Task: estimate the r2SCAN on HSE06 geometries result for a complex of H in an interstitial position and H in an interstitial position in β-Si₃N₄ (charge -1, spin 1/2, about Cs symmetry, nucleus: N with 3 Si at 1.70 to 1.74 Å, 1.74 Å from the atom with the most spin) (remark: this charge is never the stable one; in a test radical the isotropic part was over 25% off the all-electron value).
Answer: isotropic part of the nitrogen-14 hyperfine tensor 67.1 MHz and axial part b of the ¹⁴N hyperfine interaction (A∥ = a_iso + 2b) 3.18 MHz